Simulation summary

Compound; Symmetry; Case; Method; Remark; E_f [eV/atom]
FeSeO4; Pmn21; -; HSE; not the ground state; -0.97
Ag3Hg2In3Te8; No. 81; -; rMS-RPBEl; doubtful: it includes the strain energy of another functional's geometry; -0.27
Mg5SSe4; I-4; -; DFT-LDA; -; -1.32
GaInTe3; No. 9; -; GGA-PBEsol; -; -0.27
Ge5SiC; Imm2; -; DFT-LDA; doubtful: it includes the strain energy of another functional's geometry; 0.33
Ti4AlSb; C2/m; -; vdW-DF2; doubtful: it includes the strain energy of another functional's geometry; -0.20
CoMn2O6; No. 162; -; r2SCAN+D3(BJ); -; -1.64
Cu4La3Ru2; No. 12; -; r2SCAN+SOC; -; -0.12
S5SeSn3; No. 157; ultrathin sheet, thickness 1 layer; DFT-LDA; -; -0.41
HfS4Se8Sn2Zr3; No. 8; -; MACE-MPA-0+D3(BJ) (machine-learned potential); -; -1.10
Ni3Pt; No. 166; -; r²SCAN; -; 0.02
CaLa2ThN4; I4/mmm; -; HSE; -; -1.41
Bi2GaHf2TaZr3; No. 38; -; r²SCAN; -; -0.39
Hf3ZrCo4Ni4Zn4; P-43m; -; PET-OMat-S (machine-learned potential); -; -0.35
AgCu3Pd6Sb2; No. 8; -; GGA-PBEsol; -; -0.24
Co7CrRh; No. 44; -; GGA-PBEsol; doubtful; 0.04
C4Nb3W; No. 42; -; DFT-LDA; doubtful: it includes the strain energy of another functional's geometry; -0.21
Al2Au2LaZn; No. 164; -; GGA-PBEsol; -; -0.57
RaS4Sr3; No. 65; -; r²SCAN; -; -2.40
AlAs2Ga5Sb4; No. 6; -; MACE-MPA-0+D3(BJ) (machine-learned potential); -; -0.16
SnGe3SSe3; Pm; -; GGA-PBEsol; -; -0.30
AuLaZn2; No. 63; -; GGA-PBEsol; -; -0.53
Pt8W; No. 139; -; r2SCAN+SOC; doubtful: it includes the strain energy of another functional's geometry; -0.18
MgVO3; Cmcm; -; MS0; doubtful: it includes the strain energy of another functional's geometry; -2.82
CuFePd4Pt3; No. 42; -; GGA-PBEsol; -; -0.11
MoRu3V2; No. 123; -; GGA-PBEsol; -; -0.12
Li2YLuF8; I-4; -; r²SCAN; doubtful: it includes the strain energy of another functional's geometry; -4.02
Ag4CaGe3ScSr; No. 24; -; GGA-PBEsol; -; -0.37
Ta12Os3Ru; I4/mmm; -; r²SCAN; -; -0.32
Mo2S5SeTi; No. 8; -; r²SCAN; doubtful: it includes the strain energy of another functional's geometry; -1.03
Rb2S4SeTe; No. 1; -; WC; doubtful: it includes the strain energy of another functional's geometry; -0.53
P3SbSr4Zn2; No. 8; -; GGA-PBEsol; -; -0.90